{"formula": "SrRuIrAs2", "sg": "I-4m2, tetragonal", "xc": "DFT (r2SCAN)", "unscreened Drude plasma energy [eV]": 3.45, "minimum unscreened ħω_p over polarizations [eV]": 2.62, "first (lowest) plasmon energy [eV]": 17.31, "absorptance averaged over the solar spectrum in the opaque limit [%]": 54, "luminous transmittance T_lum for a 10 nm thin film [%]": 32, "spectral width of the hyperbolic regime [eV]": 0.00}
{"formula": "Ba2Mg5In3", "sg": "P-4m2", "xc": "DFT (r2SCAN)", "unscreened Drude plasma energy [eV]": 4.16, "minimum unscreened ħω_p over polarizations [eV]": 3.09, "first (lowest) plasmon energy [eV]": 10.00, "negative of the ratio of the real to the imaginary part of the permittivity at 633 nm": 0.20, "absorptance averaged over the solar spectrum in the opaque limit [%]": 39, "luminous transmittance T_lum for a 10 nm thin film [%]": 25}
{"formula": "MnNiRh2", "sg": "P4/mmm", "xc": "DFT (r2SCAN)", "unscreened Drude plasma energy [eV]": 4.67, "first (lowest) plasmon energy [eV]": 8.87, "negative of the ratio of the real to the imaginary part of the permittivity at 633 nm": 0.53, "absorptance averaged over the solar spectrum in the opaque limit [%]": 27, "luminous transmittance T_lum for a 10 nm thin film [%]": 16, "average interband contribution to Im(ε) in the 800–2500 nm range": 78}
{"formula": "Ba2Ag3BiSb4", "sg": "P-4m2, tetragonal", "xc": "r2SCAN+rVV10", "unscreened Drude plasma energy [eV]": 3.95, "minimum unscreened ħω_p over polarizations [eV]": 0.52, "first (lowest) plasmon energy [eV]": 11.12, "absorptance averaged over the solar spectrum in the opaque limit [%]": 49, "luminous transmittance T_lum for a 10 nm thin film [%]": 24, "spectral width of the hyperbolic regime [eV]": 0.56}
{"formula": "Ag3Au2Zn9", "sg": "C2/m", "xc": "DFT (r2SCAN)", "unscreened Drude plasma energy [eV]": 6.42, "minimum unscreened ħω_p over polarizations [eV]": 5.53, "first (lowest) plasmon energy [eV]": 11.29, "negative of the ratio of the real to the imaginary part of the permittivity at 633 nm": 0.83, "absorptance averaged over the solar spectrum in the opaque limit [%]": 24, "luminous transmittance T_lum for a 10 nm thin film [%]": 19}
{"formula": "Zr9S2", "sg": "I41/amd, tetragonal", "xc": "DFT (r2SCAN)", "unscreened Drude plasma energy [eV]": 1.30, "first (lowest) plasmon energy [eV]": 18.32, "negative of the ratio of the real to the imaginary part of the permittivity at 633 nm": 0.06, "absorptance averaged over the solar spectrum in the opaque limit [%]": 41, "luminous transmittance T_lum for a 10 nm thin film [%]": 21, "spectral width of the hyperbolic regime [eV]": 0.00}
{"formula": "Pd2InSn2", "sg": "Pmmn, orthorhombic", "xc": "DFT (r2SCAN)", "unscreened Drude plasma energy [eV]": 5.48, "minimum unscreened ħω_p over polarizations [eV]": 4.31, "first (lowest) plasmon energy [eV]": 12.33, "negative of the ratio of the real to the imaginary part of the permittivity at 633 nm": 0.45, "absorptance averaged over the solar spectrum in the opaque limit [%]": 33, "luminous transmittance T_lum for a 10 nm thin film [%]": 20}
{"formula": "HfSb", "sg": "Cmcm, orthorhombic", "xc": "DFT (r2SCAN)", "unscreened Drude plasma energy [eV]": 2.28, "minimum unscreened ħω_p over polarizations [eV]": 2.20, "first (lowest) plasmon energy [eV]": 17.81, "absorptance averaged over the solar spectrum in the opaque limit [%]": 50, "luminous transmittance T_lum for a 10 nm thin film [%]": 24, "spectral width of the hyperbolic regime [eV]": 0.00}